PBEsol run on ordered Ba0.5Sr0.5CaGe [Pmn21, #31] finished: mean atomic volume = 30.9 Å³ per atom
r2SCAN run on NbPt3 [Pm-3m], +0.5% biaxial strain in the (001) plane finished: minimum optical phonon frequency ω_min at the Γ point (imaginary modes negative) = 97.54 cm-1
PET-OMAD-S (machine-learned potential) run on Zn8SeTe7 [P3m1], -3% biaxial strain in the (10-10) plane, other dimensions held finished: E_strained − E_unstrained = 19.35 meV per atom, avg. in-plane stress (+ = tension) = -4.070 GPa
r2SCAN run on ordered Ta0.25Nb0.75 [Cmcm, #63] finished: theoretical density = 10.59 g/cm^3, mean nearest-neighbour (NN) spacing = 2.846 Å, lattice parameter along the a axis = 6.615 Å, b = 9.345 Å, cell parameter along the c axis = 4.662 Å, Nb-site bond length averaged over the 8 nearest neighbours = 2.858 Å
r2SCAN run on HgTlAlSeTe3 [P1, #1] finished: mean atomic volume = 33.1 Å³ per atom
LAK run on CdMg2SeTe2 [I-4m2] finished: orientationally averaged effective hole mass (harmonic average) = 0.430 mₑ
r2SCAN run on SbCrF6 [R-3, #148] finished: magnetization M = 0.38 Bohr magnetons per atom
r2SCAN run on L12 CrPd3, strained +6.75% in shear between [110] and [001] (remark: not the ground state) finished: electronic density of states near the Fermi level (within about 0.2 eV) = 1.307 states/eV per atom, mean carrier speed at the Fermi energy = 2.757 10⁵ m/s, degree of spin polarisation around EF = 48.96 %, largest local magnetic moment (spin contribution) = 3.428 μB, E_strained − E_unstrained = 17.70 meV per atom, shear component of the stress tensor = 5.770 GPa
r2SCAN+D3(BJ) run on W2Ti2S7Se [P3m1], +1.5% biaxial strain in the (0001) plane finished: mean atomic volume = 19.3 Å³ per atom
r2SCAN run on ordered In0.5Ga0.25Al0.25As0.75P0.25 [Cm, #8], (001)-plane biaxial strain: +2%, cell clamped out of plane finished: E_strained − E_unstrained = 9.498 meV per atom, avg. in-plane stress (+ = tension) = 2.931 GPa
HSE06 run on scandium molybdenum tin nitride (ScMoSnN) [P-6m2, #187] (remark: doubtful: it includes the strain energy of another functional's geometry) finished: heat of formation = -0.72 eV atom⁻¹
r2SCAN0 run on Zn2HgPI3 [Pm] finished: calculated min. direct gap = 3.387 eV